TlPbLaBr6 [P-31c, #163]
functional: r2SCAN+rVV10
hole effective mass in the ab plane: 0.90 m_0
effective hole mass along the crystallographic c axis: 1.4 m_0

TlGeSbSe3 [P21/m, #11]
functional: r2SCAN+rVV10
V_zz at the Sb nucleus: -3.06 ×10²¹ V/m²
electric field gradient asymmetry η at the antimony nucleus: 0.77
Sb quadrupolar coupling magnitude: 40.2 MHz
highest pure quadrupole resonance frequency of antimony: 11.0 MHz